Calculated properties

BaRuIn$_{3}$ (Pm$\bar{3}$m) by DFT (r2SCAN) → electronic density of states near the Fermi level (within about 0.4 eV) 0.506 states/eV per atom
Ca2Ag (Pnma) by OFR2 → electronic density of states near the Fermi level (within about 0.4 eV) 0.776 states/eV per atom
ZrPtAl (P$\bar{6}$2m) by PBEsol+SOC (remark: doubtful: the cells may differ in a second way, such as a distortion that only some of them made, so their differences needn't come from the stated change) → electronic density of states near the Fermi level (within about 0.4 eV) 0.599 states/eV per atom
Nb (Fd$\bar{3}$m) by HISS → electronic density of states near the Fermi level (within about 0.4 eV) 0.794 states/eV per atom
TaTi$_{2}$SnSe$_{8}$ (P3m1), titanium-site bismuth (site 2 of 2), 16.7% Bi doping by HISS → electronic density of states near the Fermi level (within about 0.4 eV) 0.187 states/eV per atom
Zr$_{4}$SnS$_{8}$ (R$\bar{3}$m), zirconium-site tantalum (site 1 of 2), substituted fraction x = 1/8 by DFT-PBEsol → electronic density of states near the Fermi level (within about 0.4 eV) 0.382 states/eV per atom
Ba$_{2}$P (Cmce), phosphorus-site sulfur, substituted fraction x = 1/8 by DFT (r2SCAN) → electronic density of states near the Fermi level (within about 0.4 eV) 0.593 states/eV per atom
HfZr$_{12}$Al$_{3}$ (P4/mmm), neutral zirconium-site vacancy (site 2 of 5), 32-atom host supercell by DFT-PBEsol → electronic density of states near the Fermi level (within about 0.4 eV) 1.074 states/eV per atom
CrIr$_{5}$ (Cmmm), chromium-site manganese, substituted fraction x = 1/6 by DFT-PBEsol → electronic density of states near the Fermi level (within about 0.4 eV) 0.857 states/eV per atom, spin polarization P close to the Fermi level 13.40 %, net magnetic moment of the simulation cell (spin only) 5.61 μB, highest spin magnetic moment among all atomic sites 2.543 μB
Mg$_{2}$RhAu (P4/mmm), gold-site copper, substituted fraction x = 1/8 by SG4 → electronic density of states near the Fermi level (within about 0.4 eV) 0.296 states/eV per atom
ZrTiN (Pmmn) by DFT-PBEsol → electronic density of states near the Fermi level (within about 0.4 eV) 0.694 states/eV per atom, Hill-averaged shear modulus G$_{H}$ 90.31 GPa, isotropic Young's modulus in the Voigt–Reuss–Hill (VRH) scheme 228.3 GPa, Poisson's ratio from the Hill-averaged bulk and shear moduli 0.264
FeNiAu2 (P4mm), neutral Au vacancy (next to 8 Au, 1 Fe and 4 Ni), 32-atom cell by hybrid DFT (HSE06) → electronic density of states near the Fermi level (within about 0.4 eV) 0.321 states/eV per atom, spin polarization P close to the Fermi level -31.49 %, highest spin magnetic moment among all atomic sites 3.488 μB
Hf$_{3}$C$_{2}$Si (P6$_{3}$/mmc), neutral hafnium-site vacancy (6-fold site), 36-atom host supercell by DFT (r2SCAN) → electronic density of states near the Fermi level (within about 0.4 eV) 0.238 states/eV per atom
Hf2Ge (I4/mcm), Nb substituting for Hf, 1 in 16 by DFT (r2SCAN) → electronic density of states near the Fermi level (within about 0.4 eV) 0.376 states/eV per atom
SrCaPt$_{2}$Al$_{6}$ (Amm2) by DFT (LDA) → electronic density of states near the Fermi level (within about 0.4 eV) 0.459 states/eV per atom
rock-salt ZrN (Fm$\bar{3}$m), zirconium-site ruthenium, 6.25% Ru doping by hybrid DFT (HSE06) → electronic density of states near the Fermi level (within about 0.4 eV) 0.274 states/eV per atom
VO (P4/nmm) by r²SCAN+D3(BJ)-ATM → electronic density of states near the Fermi level (within about 0.4 eV) 0.666 states/eV per atom
NbVMnSe$_{4}$ (P1) by DFT-PBEsol → electronic density of states near the Fermi level (within about 0.4 eV) 0.562 states/eV per atom, highest spin magnetic moment among all atomic sites 3.609 μB
Sc3P2 (Pnma), Sb substituting for P (7-fold site), 1 in 16 by hybrid DFT (HSE06) → electronic density of states near the Fermi level (within about 0.4 eV) 0.482 states/eV per atom
Ba$_{3}$Ag$_{2}$ (R$\bar{3}$), silver-site gold, substituted fraction x = 1/12 by DFT (r2SCAN) → electronic density of states near the Fermi level (within about 0.4 eV) 0.983 states/eV per atom
PuI$_{3}$ (Cmcm) by r²SCAN+D3(BJ) (remark: doubtful) → electronic density of states near the Fermi level (within about 0.4 eV) 0.627 states/eV per atom, spin polarization P close to the Fermi level 99.88 %
MgRuCoGe (F$\bar{4}$3m), neutral magnesium-site vacancy, 32-atom host supercell by DFT (r2SCAN) → electronic density of states near the Fermi level (within about 0.4 eV) 0.706 states/eV per atom
Al8C3N4 (R-3m), Cl substituting for N (site 2 of 2), 1 in 12 by DFT-PBEsol → electronic density of states near the Fermi level (within about 0.4 eV) 0.131 states/eV per atom
Nb3B2 (P4/mbm), In substituting for Nb (6-fold site), 1 in 18 by r²SCAN+SOC → electronic density of states near the Fermi level (within about 0.4 eV) 0.338 states/eV per atom